Simulation summary

When Te replacing As (Te(As)) (next to 1 Sn and 3 Zn) in As₂SnZn in R3m (1 out of 14) is calculated with GGA-PBEsol, the substitution energy is -0.04 eV.
When Cu replacing Zn (Cu(Zn)) in zinc-blende SeZn (1 out of 16) is calculated with GGA-PBEsol, the lattice constant a is 5.625 Å, the mean distance from the doped site to its 4 nearest neighbours is 2.380 Å and the change in volume per atom is -0.746 %.
When the (110) surface of PtSn4 in Ccce (8.3 Å film) is calculated with GGA-PBE, the density of states within about 0.2 eV of the Fermi level is 0.471 states/eV per atom.
When Hf₂Ti₃Y₂Zr in Fmm2 is calculated with PW91 (remark: doubtful: it includes the strain energy of another functional's geometry), the formation energy is 0.15 eV/atom.